buetschliite (K2CaC2O6), neutral carbon monovacancy, 33-atom cell
functional: DFT-PBE
net spin moment of the cell: 2 μB
largest spin moment on one atom: 0.516 μB

tetragonal CsCd4As3 [P4/mmm], rubidium-for-cesium substitution, 1 in 4
functional: DFT (LDA)
calculated gap between filled and empty levels: 0.033 eV

monoclinic HfWO4 [P2_1/c]
functional: DFT (LDA)
lattice constant a: 5.649 Å
lattice constant b: 4.802 Å
lattice constant c: 5.678 Å
density: 10.27 g/cm³
mean distance to the nearest neighbour: 1.985 Å
β of the conventional cell: 116.4 °

TiSnO4 [Cmmm], (100) surface, 10.0 Å film
functional: DFT-HSE06
electron affinity: 6.1 eV